Calculated properties

isolated Ti adatom on Co(0001) under 1.5% biaxial compressive strain / transition-state theory on RPBE (remark: not checked against measurements) / rate per path of hopping in the easiest direction (25 °C): 3.6e+09 s⁻¹ / rate per path of hopping in the easiest direction (100 °C): 1.4e+10 s⁻¹ / rate per path of hopping in the easiest direction (250 °C): 6.2e+10 s⁻¹